{"compound": "wurtzite-phase ZnO (0001) layer between two grounded Zr (0001) contacts", "system": "8 cation planes thick, hcp Zr strained to fit the film, single domain", "method": "r2SCAN+rVV10", "remark": "not checked against measurements; an interface reacted", "out-of-plane strain in the film's middle (relative to the bulk at the same in-plane lattice) [%]": -0.1}